La2C2IBr, two-dimensional structure; PBEsol; electron work function: 4.73 eV
monoclinic In3Ga3As5Sb (space group #6); PET-OMat-S (machine-learned potential); enthalpy of formation: -0.23 eV atom⁻¹
monoclinic Sc2InN3 (space group #12), C substitutional on N (next to 1 In and 5 Sc), x_C = 16.7%; PBEsol; computed largest energy gap near the Fermi level: 0.594 eV; computed energy gap between occupied and unoccupied states: 0.000 eV
hexagonal HfMoN2 (space group #187), (11-20) facet, t_film = 3.6 Å; PBEsol; E_surf: 1.64 J/m²